DFT results

| Compound | Space group | System | Functional | Result |
|---|---|---|---|---|
| NiAuSn | No. 139 | -1.5% strain applied along the [100] axis | HISS+SOC | mean density of states in a window of roughly ±0.2 eV centred on E_F 0.401 states/eV per atom |
| Hf2WGa3 | No. 166 | - | DFT (r2SCAN) | formation energy per atom -0.37 eV/atom |